r²SCAN+rVV10 gives trigonal InSiSe3 in P-31m (300 K) a frequency below which phonons contribute 50% of κ_L of 31 cm⁻¹ and a frequency below which phonons contribute 90% of κ_L of 76 cm⁻¹.